Calculated properties

According to r2SCAN+rVV10, Mo(NtBu)2(NMe2)2 adsorbed on α-cristobalite SiO2(101) with 2.4 OSiMe3 and 2.4 OH per nm² (coverage 0.61 per nm², intact) (remark: not checked against measurements; one of several forms of this termination) has an electronic adsorption energy ΔE_ads, exothermic negative of -0.83 eV. According to r2SCAN+rVV10, the (110) surface of monoclinic (P21/c) HfO2 (with water at a chemical potential of -1.5 eV from a free molecule's energy at 0 K, lowest termination found) (remark: this method missed its lab check) has a surface energy of 1.58 J/m². According to harmonic transition-state theory on optB88-vdW//rev-vdW-DF2, the reaction Ru(Me-amd)2* + O* → Ru(Me-amd)* + CH3NC(CH3)(O)NCH3* on Ru(10-15) (Me-amd: N,N'-dimethylacetamidinate) (remark: the same calculation in rev-vdW-DF2 missed its lab check on barriers; the saddle is only one stage's, and another may be higher; the barrier may be too low, as DFT didn't follow the whole path; the barrier may be far too high, as the path may not begin at the reactant's lowest pose; DFT didn't follow the whole path) has a log10(kf/s⁻¹) at 200 °C, per site at unit coverages of -10.0, a log10(kf/s⁻¹) at 300 °C, per site at unit coverages of -6.1, a log10(kf/s⁻¹) at 400 °C, per site at unit coverages of -3.4 and a log10 of the reverse reaction rate per site in s⁻¹ at unit coverages and 300 °C of 4.1. At the r2SCAN+rVV10 level, HfCl4 adsorbed on a full inhibitor layer of aniline (bound by aniline + OH* → C6H6N* + H2O; 4.3 per nm²) on a-InGaZnO₄ (6.9 OH/nm²) (slab cell with a surface area of 1.16 nm²) (remark: not checked against measurements; one patch of a glass that a learned potential made; the slab has a lower form) shows an energy change on adsorption of the intact molecule (negative if bound) of -0.57 eV. At the DD-PBE0 on HSE06 geometries level, a C interstitial defect (Cᵢ) in β-trisilicon tetranitride (charge 0, spin 1, about Cs symmetry, nucleus: N with 3 Si at 1.71 to 1.73 Å, 3.92 Å from the atom with the most spin) shows a ¹⁴N isotropic hyperfine coupling constant of 2.48 MHz, a nitrogen-14 anisotropic hyperfine parameter (A∥ − a)/2 of 0.44 MHz, a ¹⁴N nuclear quadrupole coupling constant of -2.38 MHz and a Voronoi spin population of the atom of 0.015 electrons. According to rev-vdW-DF2//r2SCAN+rVV10, H₂O on a free-standing WS₂ monolayer (undissociated, 0.72 molecules/nm²) (remark: not checked against measurements) has an electronic adsorption energy ΔE_ads, exothermic negative of -0.13 eV. According to HSE06 (relaxed in HSE06), a-In-Ga-Zn-O (In:Ga:Zn = 1:3:2) containing an H_i defect (realization no. 5 of the 168-atom cell) (remark: a learned potential made the glass; the activation energy is too high, to judge by measurements) has a minimax barrier for long-range diffusion starting at the lowest-energy site, charge state +1 of 1.49 eV. According to ωB97M-V//ωB97X-D3(BJ), the gas-phase dissociation TaF4(OtBu)⁺ (rearranged) → TaF3(OtBu) + F⁺ (remark: not checked against measurements) has a dissociation energy at 0 K of 13.92 eV. At the HSE06 ΔSCF level, an O atom (bonded to 1 H at 0.96 Å and 1 Si at 1.60 Å with an angle of 120°; 3.3 Å into the amorphous SiO2 from the interface at the Si face (0001) of 4H-SiC) in a stack of SiO₂ on the {0001} faces of 4H-SiC (remark: atoms' shifts narrowly missed their lab check; one small model of the interface) shows an O 1s core-level shift with respect to the mean binding energy in the a-SiO₂ interior of -0.44 eV. According to transition-state theory on HSE06-D3(BJ)//r2SCAN+rVV10, MoO2Cl2 adsorbed on a full inhibitor layer of (dimethylamino)trimethylsilane (bound by SiMe3(NMe2) + H* → SiC3H9* + C2H7N; 2.7 per nm²) on OH-terminated a-MoO₃ (4.1 OH/nm²) as a model for molybdenum native oxide (in-plane cell area 1.46 nm², pressure of the gas 10 Pa) (remark: not checked against measurements; a surface atom is drawn up, over an unknown barrier; one patch of a glass that a learned potential made; with estimated vibrations) has a log10 of the equilibrium fractional coverage by the intact molecule at 400 °C, ignoring reactions of -10.8. According to r2SCAN+rVV10, an N atom (bonded to 2 C and Sn; one of 4 alike) of gaseous tetrakis(ethylmethylamido)tin (Sn(NEtMe)4) (isolated gas-phase molecule) has a r(N-C) of 1.45 Å and a r(N-Sn) of 2.04 Å. According to scalar-relativistic LDA, an isolated neutral Ar–Pt atom pair (lowest-lying state found, classical elastic scattering, repulsive part of the interaction, vs. relative kinetic energy) (remark: not checked against measurements) has a diffusion cross-section Q⁽¹⁾ at E = 100 eV of 4.14 Å², a diffusion cross-section Q⁽¹⁾ at E = 300 eV of 2.64 Å², a diffusion cross-section Q⁽¹⁾ at E = 1000 eV of 1.46 Å² and a diffusion cross-section Q⁽¹⁾ at E = 3000 eV of 0.759 Å².